Calculated properties

Formula	Space group	System	Method	Remark	Result
Ca3SbVO7	I4mm, no. 107	-	GGA-PBE	-	density of electronic states g(E) within roughly 0.4 eV on either side of the Fermi level 0.243 states/eV per atom; spin polarization near the Fermi level 77.63 %; maximum site-projected spin moment 1.455 μ_B
Ta4Ru2C3N3	P-62m, no. 189	(10-10) biaxial strain, ε = +3%	GGA-PBEsol	doubtful	density of electronic states g(E) within roughly 0.4 eV on either side of the Fermi level 0.554 states/eV per atom
Nb2TiN3	P2/m, no. 10	-	revTPSS	-	density of electronic states g(E) within roughly 0.4 eV on either side of the Fermi level 0.466 states/eV per atom
TaV2ReS8	P2/m, no. 10	cell parameters taken from TaW2ReS8	optB88-vdW	-	density of electronic states g(E) within roughly 0.4 eV on either side of the Fermi level 0.644 states/eV per atom
ordered Si1.5Ge0.5C	P3m1, no. 156	-	GGA-PBEsol	-	density of electronic states g(E) within roughly 0.4 eV on either side of the Fermi level 0.169 states/eV per atom
SnSi11	C222	on the lattice of GeSi11	GFN1-xTB (tight binding)	-	density of electronic states g(E) within roughly 0.4 eV on either side of the Fermi level 0.508 states/eV per atom
Ti4CN	P2/c, no. 13	-	GGA-PBE	-	density of electronic states g(E) within roughly 0.4 eV on either side of the Fermi level 0.604 states/eV per atom
δ-MoN	P6_3mc, no. 186	under uniaxial strain of +3.6% in the [0001] direction	GGA-PBEsol	-	density of electronic states g(E) within roughly 0.4 eV on either side of the Fermi level 0.450 states/eV per atom; total energy per atom referenced to zero strain 24.61 meV atom⁻¹; σ_uniaxial (tensile > 0) 22.61 GPa
Ni9Al3C	P4/mmm, no. 123	+2.4% biaxial strain parallel to (001), zero out-of-plane strain	GGA-PBE	doubtful: the average over energy may be far from the value at the Fermi level itself, and can even change the other way	density of electronic states g(E) within roughly 0.4 eV on either side of the Fermi level 0.674 states/eV per atom
ordered Ta0.75Nb0.25Al2	P3m1, no. 156	-	LDA	-	density of electronic states g(E) within roughly 0.4 eV on either side of the Fermi level 0.557 states/eV per atom
ZrNb5N6	R32, no. 155	external pressure of 3 GPa	GGA-PBE	-	density of electronic states g(E) within roughly 0.4 eV on either side of the Fermi level 0.290 states/eV per atom
Mo3P	I-42m	+0.8% uniaxial strain along [100]	GGA-PBE	-	density of electronic states g(E) within roughly 0.4 eV on either side of the Fermi level 0.682 states/eV per atom
Ag9InSnBi	P3m1, no. 156	-	AM05	-	density of electronic states g(E) within roughly 0.4 eV on either side of the Fermi level 0.308 states/eV per atom
NbW3Se8	Imm2, no. 44	-	GFN1-xTB (tight binding)	-	density of electronic states g(E) within roughly 0.4 eV on either side of the Fermi level 0.304 states/eV per atom
VTaC2	P-6	at 10 GPa	r²SCAN	doubtful: the average over energy may be far from the value at the Fermi level itself, and can even change the other way	density of electronic states g(E) within roughly 0.4 eV on either side of the Fermi level 0.391 states/eV per atom
MgCuZn4O6	P3m1, no. 156	cell parameters taken from MgCdZn4O6	GGA-PBEsol	doubtful	density of electronic states g(E) within roughly 0.4 eV on either side of the Fermi level 0.270 states/eV per atom; spin polarization near the Fermi level -7.20 %
Hf6C5	C2/m, no. 12	cell parameters taken from Nb6C5	LDA	-	density of electronic states g(E) within roughly 0.4 eV on either side of the Fermi level 0.211 states/eV per atom
ZrW3Si8	Amm2	-	GGA-PBE	-	density of electronic states g(E) within roughly 0.4 eV on either side of the Fermi level 0.444 states/eV per atom
WTi3O8	P2/m, no. 10	external pressure of 2.5 GPa	GGA-PBEsol	-	density of electronic states g(E) within roughly 0.4 eV on either side of the Fermi level 0.393 states/eV per atom
Hf4Zr2C3N3	Cm, no. 8	+2.4% biaxial strain parallel to (010), zero out-of-plane strain	GGA-PBE	-	density of electronic states g(E) within roughly 0.4 eV on either side of the Fermi level 0.241 states/eV per atom; total energy per atom referenced to zero strain 24.86 meV atom⁻¹; average in-plane stress (tensile positive) 12.64 GPa
RuCo3NiSi10	Imm2, no. 44	-	LAK	-	density of electronic states g(E) within roughly 0.4 eV on either side of the Fermi level 0.329 states/eV per atom
Hf3Co2Si3	Cmcm, no. 63	-	GGA-PBE	-	density of electronic states g(E) within roughly 0.4 eV on either side of the Fermi level 0.711 states/eV per atom
Cd6S3Se2Te	P4/mmm, no. 123	-	GGA-PBEsol	doubtful	density of electronic states g(E) within roughly 0.4 eV on either side of the Fermi level 0.161 states/eV per atom
TiMo2Co2Si3	Cmcm, no. 63	external pressure of 2 GPa	GGA-PBE	-	density of electronic states g(E) within roughly 0.4 eV on either side of the Fermi level 0.520 states/eV per atom